Simulation summary

orthorhombic Rb₅YO₄(011) surface (space group Pmmn) | r²SCAN | E_surf: 0.29 J m-2
Na3ErV2O8 (space group P21/c) | DD-r2SCANH (remark: 4f levels left out) | calculated E_gap: 6.87 eV
cubic ordered W₀.₇₅Mo₀.₂₅(110) surface (space group Fm3̄m) | r²SCAN | work function φ: 4.79 eV
monoclinic Zr₆C₃O₂ (space group C2/m) | PBEsol | volume per atom: 13.4 Å³ per atom
triclinic Bi₃W₂SbO₁₂ (space group P1) | r2SCAN+rVV10, without spin-orbit coupling, averaged at 300 K, over all directions | average effective mass of holes: 2.93 m0
triclinic Ca₅Co₃Si₄O₁₆ (space group P1̄), V_O⁰ center, oxygen chemical potential at its upper limit | r²SCAN | ΔE_f: 5.60 eV
Zr8C4O3 (space group C2/m), interstitial Be | r²SCAN | Be binding energy (one added atom): -0.93 eV | effective volume of one added beryllium atom: 6.6 Å^3 | total magnetic moment of the cell with one extra Be atom relative to the pristine cell: 0.00 μB
Ta8W (space group I4/mmm), (100) surface | r2SCAN+rVV10 | work function φ: 3.93 eV
grattarolaite (Fe₃O₃(PO₄)) | r2SCAN+U | ΔH_f: -1.97 eV atom⁻¹
monoclinic Hf₂Te (space group C2/m) | PBEsol | ΔH_f: -0.54 eV atom⁻¹
cubic Sc₃PbB (space group Pm3̄m) | r2SCAN+rVV10 | net magnetic moment μ: 0.00 Bohr magnetons per atom
Sr16Cr7VSb8O48 (space group I4/m) | r2SCAN+U | volume per atom: 12.3 Å³ per atom